Calculated properties

AuPt3Y4 in Pmm2 by DFT-r2SCAN -> unscreened Drude ħω_p 4.43 eV, smallest principal value of unscreened ħω_p 3.14 eV, lowest-energy plasmon 12.22 eV, localized surface plasmon resonance quality factor −ε1/ε2 at 633 nm 0.19, opaque-surface solar absorptance α_sol 42 %, visible light transmission (VLT) through a 10 nm film 38 %